First-principles data

Crystal, Symmetry, Theory, Remark, Result
Ba2AgPtO6, I4/m, DFT-HSE06, -, calculated direct gap E_g^dir 0.63 eV
InV(PO4)2, C2/m, DFT-HSE06, -, calculated direct gap E_g^dir 3.46 eV
NaYTe4O10, P42/nbc, DFT-HSE06, -, calculated direct gap E_g^dir 4.50 eV; bandgap calculated with spin–orbit coupling (SOC) 4.46 eV; calculated lowest direct energy gap with spin–orbit effects 4.46 eV
tetragonal ZnFeGeO4, P4122, DFT-HSE06, -, calculated direct gap E_g^dir 1.90 eV
monoclinic SrPb2MnCl8, P2/m, r2SCAN+U+rVV10, -, calculated direct gap E_g^dir 3.88 eV; bandgap calculated with spin–orbit coupling (SOC) 3.18 eV
orthorhombic RbMgMoF6, Imma, r2SCAN+U, -, calculated direct gap E_g^dir 4.07 eV
trigonal RbTlPuF6, P-31c, r2SCAN+U, -, calculated direct gap E_g^dir 2.16 eV; bandgap calculated with spin–orbit coupling (SOC) 1.97 eV
orthorhombic CsCdAlF6, Imma, DFT-HSE06, -, calculated direct gap E_g^dir 6.82 eV; bandgap calculated with spin–orbit coupling (SOC) 6.82 eV
monoclinic RbBaAsS4, P21/m, DFT-HSE06, -, calculated direct gap E_g^dir 2.92 eV; bandgap calculated with spin–orbit coupling (SOC) 2.92 eV
orthorhombic CuCoPdS4, Imma, DFT-HSE06, -, calculated direct gap E_g^dir 1.18 eV; bandgap calculated with spin–orbit coupling (SOC) 0.38 eV; calculated lowest direct energy gap with spin–orbit effects 1.18 eV
InTaO4, Pnc2, DFT-HSE06, -, calculated direct gap E_g^dir 5.18 eV; bandgap calculated with spin–orbit coupling (SOC) 5.08 eV; calculated lowest direct energy gap with spin–orbit effects 5.17 eV
FrAs2, C2/m, DFT-HSE06, -, calculated direct gap E_g^dir 1.34 eV; bandgap calculated with spin–orbit coupling (SOC) 0.98 eV; calculated lowest direct energy gap with spin–orbit effects 1.33 eV
rhombohedral K3GdCl6, R-3, DFT-HSE06, -, calculated direct gap E_g^dir 6.60 eV
triclinic C8H4FN3O3, P-1, DFT-HSE06, -, calculated direct gap E_g^dir 3.20 eV; bandgap calculated with spin–orbit coupling (SOC) 3.09 eV
orthorhombic Cs2CuBr2Cl2, Cmce, DFT-HSE06, -, calculated direct gap E_g^dir 2.74 eV
triclinic CsPuH2Br8, P-1, DFT-HSE06, -, calculated direct gap E_g^dir 1.54 eV
tetragonal neodymium oxybromide (NdOBr), P4/nmm, GW (G₀W₀@r2SCAN), 4f levels left out, calculated direct gap E_g^dir 6.74 eV; VBM quasiparticle weight Z 0.79; QP renormalization factor Z_CBM 0.83
K2NiF4-type La2NiO4, -, DFT-HSE06, -, calculated direct gap E_g^dir 3.13 eV
monoclinic Tl3ErBi2Se6, C2/m, DFT-HSE06, 4f levels left out, calculated direct gap E_g^dir 1.61 eV
monoclinic Ba5WN5, C2/m, DFT-HSE06, -, calculated direct gap E_g^dir 0.64 eV; bandgap calculated with spin–orbit coupling (SOC) 0.53 eV; calculated lowest direct energy gap with spin–orbit effects 0.63 eV
C13H19N3S2, P-1, DFT-HSE06, -, calculated direct gap E_g^dir 2.72 eV; bandgap calculated with spin–orbit coupling (SOC) 2.65 eV
monoclinic KAg3Te2, C2/m, DFT-HSE06, -, calculated direct gap E_g^dir 1.00 eV; bandgap calculated with spin–orbit coupling (SOC) 0.80 eV; calculated lowest direct energy gap with spin–orbit effects 0.85 eV
tetragonal Gd2ReO5, I4/m, DFT-HSE06, -, calculated direct gap E_g^dir 2.08 eV; bandgap calculated with spin–orbit coupling (SOC) 1.91 eV
monoclinic Ca5Ti2N6, C2/c, DFT-r2SCAN, -, calculated direct gap E_g^dir 2.21 eV